Computed values

| Formula | Space group | Method | Formation energy per atom [eV atom⁻¹] |
|---|---|---|---|
| Mo7W5 | P2/m, No. 10 | DFT-r2SCAN | 0.00 |